interstitial C at the coincidence interface of Al-terminated θ-CuAl2(001) with TiN(001), most stable site, one solute atom per 0.72 nm², matched at 1:4 surface cells, rotated by 0°, TiN strained by 0.3% and 0.3%
functional: r2SCAN meta-GGA
remark: an idealized interface, with no sites tried inside the TiN
r_min(C–Al) measured from the solute: 2.05 Å
r_min(C–Ti) measured from the solute: 2.15 Å
C solute charge from Bader analysis: -2.89 e
Voronoi atomic volume of segregated C: 9.8 Å3

gaseous CuS, name: copper monosulfide
functional: ωB97M-V//ωB97X-D3(BJ)
remark: not checked against measurements
first vertical ionization energy: 8.58 eV
adiabatic IP: 8.59 eV
vertical EA: 1.89 eV
adiabatic electron affinity: 1.91 eV
anion vertical electron detachment energy (VEDE): 1.90 eV

gas-phase ion-pair formation e⁻ + ZnH(NEtMe) → Zn(NEtMe)⁺ + H⁻ + e⁻
functional: PBE0-D3(BJ)//ωB97X-D3(BJ)
remark: not checked against measurements
thermodynamic threshold energy at 0 K: 9.82 eV

interstitial molecular O₂ in amorphous InGaZnO₄ quenched at 3 K/ps, at a site beside a void where it rests at charge 0 as a triplet O2 molecule, with O bonded to Zn at 2.43 Å, and O bonded to no metal
functional: DD-PBE0
remark: a learned potential made the glass; not checked against measurements, and a related check on crystals missed; one site in one model
charge-state transition level (−1/−2) under the CBM: 0.97 eV

isolated Cu⁰–Ta⁰ atom pair, lowest electronic state found, spin-unrestricted
functional: scalar-relativistic r²SCAN
net unpaired electron count at an internuclear distance of 0.35 Å: 2
net unpaired electron count at an internuclear distance of 0.4 Å: 2
net unpaired electron count at an internuclear distance of 0.45 Å: 2
net unpaired electron count at an internuclear distance of 0.5 Å: 2
net unpaired electron count at an internuclear distance of 0.6 Å: 4
net unpaired electron count at an internuclear distance of 0.7 Å: 4

Ru (0001), bare, reaction C2H3O2* + H2O → AcOH + OH* at a full inhibitor layer of acetic acid (bound by AcOH → C2H3O2* + ½ H2; 7.6 per nm²), 1.57 nm² cell
functional: RPBE//r²SCAN+rVV10
remark: r2SCAN+rVV10 missed its lab check on layers' densities and losses
apparent barrier (transition state vs. separated reactants): 1.77 eV
E(adsorbed products) − E(separated reactants): 1.64 eV
ΔEr for non-interacting reactants going to non-interacting products: 0.39 eV
desorption energy E_des of the gas-phase product: -1.25 eV

isolated Ne⁰–S⁰ atom pair, lowest electronic state found, spin-unrestricted
functional: scalar-relativistic ωB97M-V
remark: unlike r2SCAN's
net unpaired electron count at an internuclear distance of 0.15 Å: 0.00
net unpaired electron count at an internuclear distance of 0.2 Å: 0.00
net unpaired electron count at an internuclear distance of 0.25 Å: 0.00
net unpaired electron count at an internuclear distance of 0.3 Å: 0.00
net unpaired electron count at an internuclear distance of 1.8 Å: 0.00

the reaction AlF3* → AlF2* + F* on Al-terminated RuAl(100)
functional: RPBE//rev-vdW-DF2
activation energy (Ea) relative to the adsorbed reactant state: 1.15 eV
Ea,app (from the gas-phase reactant): -0.99 eV

acetylacetone (enol) adsorbed on bare α-Al2O3(0001), coverage 0.73 per nm², intact
functional: RPBE-D3//r²SCAN+rVV10
remark: at best metastable, as a reacted form is lower in r2SCAN+rVV10
electronic adsorption energy ΔE_ads, exothermic negative: -1.80 eV

In-Ga-Zn oxide (amorphous, 4:1:1 metal atomic ratio), O atom (bonded to 2 In and 1 Zn; 3.97 Å from the defect) at interstitial H (charge -1; as a hydroxyl; nearest metals In at 2.5 Å, Zn at 2.6 Å, In at 2.7 Å, In at 2.7 Å and In at 3.0 Å)
functional: r2SCAN meta-GGA
remark: not checked against measurements; a learned potential made the glass; it may ionize in a larger cell; metals trap two of the electrons, and in HSE06 such forms are almost never as stable as charge +1; without the cell's charged background, about 0.2 eV higher per unit of positive charge; with the core hole its sign may differ
initial-state O 1s core-level shift (CLS) from the mean O binding energy in the defect-free film: -0.48 eV
defect-induced initial-state shift in the O 1s binding energy of the same atom: -0.12 eV

wurtzite GaN with Ti on 12.5% of the cation sites and compensating vacancies on 4.17% of the cation sites, stress-free, one quasi-random Ga40Ti6N48 cell
functional: DFT-LDA
remark: not checked against measurements
longitudinal sound velocity v33^D: 7.53 km s⁻¹

amorphous In-Zn-O with In:Zn = 1:3, O atom (bonded to 4 Zn; 2.99 Å from the defect) at interstitial H (charge -1; as a hydroxyl; nearest metals Zn at 2.4 Å, In at 2.5 Å, Zn at 2.6 Å, In at 2.6 Å and Zn at 2.8 Å)
functional: HSE06 on r²SCAN geometries
remark: such values missed their lab check; a learned potential made the glass; metals trap two of the electrons, and in HSE06 such forms are almost never as stable as charge +1; includes a lasting rearrangement of the glass
¹⁷O quadrupole coupling C_Q (eQV_zz/h): 2.52 MHz

dissociation of adsorbed C₂H₂ into 2 adsorbed CH on Rh(111) at an O precoverage of 11.9 nm⁻², 1.01 nm² cell
functional: r²SCAN+rVV10//rev-vdW-DF2
remark: the same calculation in rev-vdW-DF2 missed its lab check on clean surfaces' barriers; the layer rearranges into a higher form than its reference, and a lower one may exist; the slab's lower magnetic state isn't used; the clean surface's value is doubtful
ΔETS relative to the clean surface (gas-phase reference for both): 1.97 eV

H-covered Si(111), reaction SiCl4(g) + H* → SiCl3* + HCl(g) (exchange with a surface group; the two bonds swap partners) at a surface Si atom, 1.15 nm² cell
functional: HSE06-D3(BJ)//r²SCAN+rVV10
remark: not checked against measurements
reactant Ead (negative for exothermic adsorption): -0.42 eV
final-state energy with the by-product desorbed, referenced to the isolated reactants: 0.23 eV
relative energy of the adsorbed product state before desorption (separated reactants = 0): 0.00 eV
desorption energy of the gaseous byproduct: 0.23 eV

L12 ZrRh₃, r2SCAN structure
functional: PBEsol + Boltzmann transport with a constant mean free path
remark: the same calculation in r2SCAN missed its lab check
weak-field ordinary Hall coefficient at 295 K: 1.29 ×10⁻¹⁰ m³/C

rutile GeO2 (space group P42/mnm), N on O's site, charge -1, atom: Ge with 1 N at 1.82 Å and 5 O at 1.90 to 1.94 Å, 1.8 Å from the defect
functional: PBEsol ΔSCF on r²SCAN geometries
remark: such values missed their lab check
Ge 2p XPS chemical shift relative to the defect-free host: -0.86 eV

slab model of the monoclinic ZrO₂ (1̄11) surface (P21/c, free-standing, 2 cation layers), with 4 × (O replaced by 2 F) on each face per 44 Å² cell
functional: r²SCAN+rVV10
remark: not checked against measurements; it may have no barrier to the lower form; only metastable
surface energy γ (mean of both faces, relative to the crystal and free HF and H2O at 0 K): -1.0 J m⁻²
energy with respect to the bulk monoclinic (P21/c) phase and isolated HF and H₂O molecules at 0 K: -724.1 meV per cation
ΔE_rxn per O exchanged for 2 F (clean-slab reference, HF consumed, H₂O formed, negative if favored): -1.639 eV
ΔE above the lowest-energy configuration found for the same film: 70 meV per cation
size of the vacuum-level shift from one face to the other: 0.06 eV
change in ionization potential relative to the bare film (from the bulk VBM, averaged over both surfaces): 2.78 eV

NH₂/NH-bearing a-Si₃N₄ in a rearranged geometry after 2.6 NH₂ → Cl substitutions per nm², 1.16 nm² cell
functional: HSE06//r²SCAN+rVV10
remark: one patch of a glass that a learned potential made
surface-modification-induced change in vacuum level relative to the electrostatic potential at the slab center: 0.91 eV

gas-phase dissociation Nb(NtBu)F → NbF + NtBu
functional: PBE0-D3(BJ)//ωB97X-D3(BJ)
remark: not checked against measurements
ΔE_diss(0 K): 5.20 eV

In-Ga-Zn oxide (amorphous, 1:1:2 metal atomic ratio), H atom (neighbours Zn at 2.20 Å (which has 4 O), In at 2.25 Å (5 O); nearest O at 1.83 and 2.63 Å; H at 0.787 Å) at an O vacancy holding two H (charge +1; as H2; the missing O was bonded to 2 In and 2 Zn; nearest metals In at 2.1 Å, Zn at 2.3 Å, In at 2.6 Å, Zn at 3.0 Å and Ga at 3.4 Å)
functional: r2SCAN meta-GGA
remark: a learned potential made the glass; it may ionize in a larger cell; this form is never the stable one in HSE06
spin-up minus spin-down s-electron count in the atomic PAW sphere: 0.033 electrons

the reaction CH2CHC* → CHCHC* + H* on Ir(111)
functional: rev-vdW-DF2
remark: this method missed its lab check
activation energy (Ea) relative to the adsorbed reactant state: 0.71 eV

amorphous SiOCN with 11% H (modelled as Si40O40N18C10H14), one HCl molecule
functional: r²SCAN+rVV10
remark: not checked against measurements; the glass is a bond-switching model; for the intact gas, which may also react with the glass
solution energy E_sol at the lowest-energy site (gas-phase reference, negative = bound, median over 5 simulation cells): -0.56 eV
median solution energy over 5 cells with zero-point correction (most favourable site in each, relative to the free gas, negative if bound): -0.51 eV

α-cristobalite SiO₂(101) slab bearing 4.9 single silanols (≡Si-OH) per square nanometer of surface, band of the O-H stretch of OH bonded to Si (one mode per cell) at the reacting site after the step O-H* + Hf(OMe)4 → O-Hf(OMe)3* + MeOH, 1.6 nm² cell
functional: GGA-PBEsol
remark: the product may have lower forms
mean bond distance of the stretching bonds: 0.973 Å

isolated Ru adatom at a close-packed step edge of Mo(110)
functional: r²SCAN+rVV10
remark: this method missed its lab check on barriers; the slab's magnetism may be an artefact
Ea for hopping on the upper terrace: 0.791 eV
edge-diffusion activation barrier at the lower step edge (hop mechanism): 0.620 eV
step-edge crossing barrier for a downward hop, referenced to the adatom at the upper edge: 1.337 eV
Ehrlich-Schwoebel (ES) barrier, hopping mechanism, as descent saddle minus terrace saddle: 0.937 eV
push-out barrier for step descent, from the upper edge: 0.985 eV
saddle-point energy for step descent by exchange relative to the terrace-diffusion saddle point: 0.585 eV